First-principles data

D019 Ti3Al, Ag_Al, sublattice concentration 1/6
functional: r²SCAN
theoretical HOMO-LUMO gap: 0.000 eV

MgZn3O4 (Pmc21), P substituting for O (site 3 of 4), 1 in 16
functional: HSE
theoretical HOMO-LUMO gap: 0.000 eV

InGa5AsSb5 (#156), neutral Sb_Ga (site 5 of 5), simulation box of 36 atoms
functional: optB88-vdW
theoretical HOMO-LUMO gap: 0.000 eV

Hf4S3Se4Te (#6)
functional: r²SCAN+D3(BJ)
theoretical HOMO-LUMO gap: 0.156 eV

chalcopyrite ZnSiAs2 (#122), Ir_Si, sublattice concentration 1/8
functional: HSE
theoretical HOMO-LUMO gap: 0.000 eV

Al6C3N2 (R-3m), Cu substituting for Al (next to 3 C), 4.17% Cu
functional: r²SCAN+D3(BJ)-ATM
remark: doubtful: the moment doesn't fit the electron count, so bands are partly filled on this k-mesh
theoretical HOMO-LUMO gap: 0.000 eV

SnSi2Ge3 (#6), neutral V_Sn (site 1 of 2), simulation box of 24 atoms
functional: r²SCAN
theoretical HOMO-LUMO gap: 0.000 eV

CdHg5Te6 (#1), Cu_Hg (site 3 of 5), sublattice concentration 1/10
functional: r²SCAN+D3(BJ)-ATM
theoretical HOMO-LUMO gap: 0.000 eV